Within r2SCAN, SnNa6Sb (space group P3m1) (remark: the magnetic order is undecided) is found to have a largest local moment of 0.11 μ_B, a μ_0M_s of 0.01 T and an unsigned degree of spin polarisation at EF of 8 %.
Within r²SCAN+U+rVV10, HgMnCl4 (space group R-3m) (remark: the magnetic order is undecided) is found to have a magnetic moment per atom of 0.8 μB/atom.
Tl2WO4 (space group P-3m1) was studied in r²SCAN+rVV10, where its ρ equals 8.11 g/cc, its energy relative to competing phases equals 12 meV/atom and its atomisation energy per atom equals 5.25 eV/atom. As measured, Tl2WO4 (hexagonal) has a density of 7.854 g/cm³.
Within r²SCAN+rVV10, Y4C4I3Br (space group Cm) is found to have a formation energy of -1.1 eV/atom.
KLiBr2 (space group Cmc21) was studied in r2SCAN, where its largest squared coupling factor of the longitudinal thickness mode equals 1.7 %, its piezoelectric charge coefficient d33 along the direction of its maximum equals 10.4 pC/N, its maximum longitudinal piezoelectric stress coefficient equals 0.19 C/m², its largest g33 over all crystal orientations equals 144.7 mV m/N, its dh equals 1.5 pC/N and its largest shear component of the piezoelectric tensor dij equals 15.2 pC/N.
Within a calculation of effective masses (r²SCAN on HSE06's structure, without spin-orbit coupling), hexagonal GaInO3 (space group P63/mmc) is found to have a mean hole effective mass mh* of 2.64 mₑ, a DOS effective mass of electrons mde of 0.23 mₑ, a minimum directional electron effective mass of 0.22 mₑ, an effective electron mass mn* in the direction of largest mass of 0.24 mₑ, an energy of the next band above the CBM at the same k-point, relative to the CBM of 2.34 eV and a valence-band DOS effective mass of 7.90 mₑ.
Within r²SCAN+rVV10, for the best-conducting or the mean polarisation, IrPd3KTe5 (space group R3m) (remark: above a zero of ε1 at 0.83 eV that is too damped to count) is found to have an energy of the first plasmon for the polarisation of highest conductivity or averaged over polarisations of 16.43 eV.
VTaO5 (space group P4/n) was studied in r2SCAN, where its ρ equals 5.70 g/cc and its atomisation energy per atom equals 6.64 eV/atom.
MoHf2Ge2 (space group P4/mbm) was studied in r2SCAN, where its ρ equals 11.47 g/cc, its atomisation energy per atom equals 5.92 eV/atom and its DOS at EF equals 0.26 per eV per atom.
Within HSE06, ScYBrCl2 (space group C2/m) is found to have a calculated band gap of 1.1 eV.
Within r2SCAN, TiPN3 (space group Pmc21) is found to have an average volume per atom of 12 A^3/atom.
OsNa2O4 (space group Cmmm) was studied in r2SCAN, where its formation energy equals -1.5 eV/atom.
Within r²SCAN+rVV10, Ba3Ra3Sb2N2 (space group P-6m2) is found to have an inverse effective dielectric constant (1/ε∞ − 1/ε_0) for carrier cooling of 0.0786.
ZnPb2TeO6 (space group R-3) was studied in HSE06, where its calculated band gap equals 2.8 eV.
Within r2SCAN, Rb2TlSbO3 (space group P213) is found to have a magnetic moment per atom of 0.0 μB/atom.
Within r²SCAN+rVV10, Cu2BeI4 (space group I-42m) (remark: without LO-TO splitting) is found to have a top zone-centre optical mode of 422 cm^-1.
Within r2SCAN, FeBaNa2H6 (space group F-43m) is found to have a magnetic moment per atom of 0.0 μB/atom.
Within the Bethe-Salpeter equation (on r²SCAN's bands, from G0W0's gap), Li2GeSiO5 (space group P1) (gap: G0W0) is found to have a calculated first bright exciton energy (based on the G0W0 gap) of 6.06 eV.
Within r²SCAN with the coupling to phonons, LiAl3 (space group I4/mmm) is found to have a γ (r2SCAN) of 4.77 mJ/(mol K²).
tritantalum pentanitride (space group Cmcm) was studied in r2SCAN, where its κL (avg., isotopically pure, 300 K, r2SCAN-BTE) equals 13.71 W/mK and its four-phonon scattering fraction for heat-carrying modes at room temperature from the Boltzmann transport equation with r2SCAN equals 6 %.
Hg2W2O7 (space group P-1) was studied in an independent-particle absorption spectrum (r²SCAN, shifted to HSE06's gap), where its birefringence at 589 nm equals 0.314, its real refractive index (589 nm) equals 2.30 and its calculated blueshift of the optical absorption onset from the electronic band gap equals 0.00 eV.
AcHO (space group R-3m) was studied in r2SCAN, where its formation energy equals -2.4 eV/atom.
Within r²SCAN+D4, HgUO4 (space group R-3m) is found to have an average volume per atom of 13 A^3/atom.
CaNaBO3 (space group P63/mmc) was studied in r2SCAN, where its average volume per atom equals 13 A^3/atom.
Within r²SCAN+rVV10, Nb6C7 (space group P-3m1) is found to have an average volume per atom of 11 A^3/atom.
Within r2SCAN, hexagonal bismuth orthophosphate (temperature: 300) is found to have a r2SCAN Boltzmann-transport lattice thermal conductivity κl along the best-conducting direction at room temperature of 2.20 W/mK, a κL (avg., isotopically pure, 300 K, r2SCAN-BTE) of 1.49 W/mK, a four-phonon scattering fraction for heat-carrying modes at room temperature from the Boltzmann transport equation with r2SCAN of 14 % and a κ-weighted median phonon MFP (r2SCAN, BTE, 300 K) of 17.6 nm.
Within harmonic phonons (r²SCAN+U, with PBEsol+U's Born charges), MnLi2F5 (space group C2/c) is found to have a r2SCAN+U frequency of the lowest zone-center optical mode (imaginary reported as negative) of 100 cm^-1, an ω_max(Γ) (r2SCAN+U, no LO-TO splitting) of 604 cm^-1, a wavenumber of the softest cell-doubling mode from r²SCAN+U (negative when imaginary) of 62 cm^-1, a frequency of the most unstable phonon mode from r²SCAN+U (negative, or 0 if all modes are stable) of 0 cm^-1, a maximum phonon frequency (r2SCAN+U) of 686 cm^-1 and an average phonon frequency (r2SCAN+U) of 306 cm^-1.
Within LDA, CaRb2SiO4 (space group I-4) is found to have an average volume per atom of 17 A^3/atom.
Ir8Mg (space group I4/mmm) (wavelength: 633, thickness: 10) was studied in PBEsol, where its smallest principal value of ħω_p equals 3.45 eV, its plasma frequency anisotropy ωp,mid/ωp,max along the principal axes equals 0.69, its reflectance at 633 nm equals 73 %, its LSPR quality factor −ε′/ε″ (λ = 633 nm) equals 0.55, its L* equals 87 and its a* (redness/greenness) equals 1.
PdTeSe (space group P-3m1) was studied in r²SCAN+rVV10, where its ρ equals 7.81 g/cc, its energy relative to competing phases equals 26 meV/atom, its atomisation energy per atom equals 3.53 eV/atom and its DOS at EF equals 0.43 per eV per atom.
Within PBEsol, Hg2Mg3Ba (space group P6/mmm) is found to have a formation energy of -0.4 eV/atom.
Within r²SCAN+rVV10, In4Te5 (space group P-3m1) is found to have a formation energy of -0.4 eV/atom.